Calculated properties

compound & system & functional & remark & lowest harmonic frequency in the band [cm-1] & ν̃_harm of the band's highest-wavenumber component [cm-1] & harmonic frequency (E ⊥ surface) [cm-1] & ω_harm (E ∥ surface) [cm-1] \\
\hline
(101)-oriented alpha-cristobalite SiO2 with 4.9 Q3 Si-OH surface sites per nm² & band of the C-H stretch of CH2 bonded to C and N (the 3rd highest in wavenumber of 3 such; 2 modes per cell) at the reacting site after the step O-H* + SiMe3(NC4H8) → O-SiMe2(NC4H8)* + CH4, 1.6 nm² cell & r2SCAN+rVV10 & such values missed their lab check in r2SCAN+rVV10; the product may have lower forms & 2954 & 2968 & 2957 & 2964 \\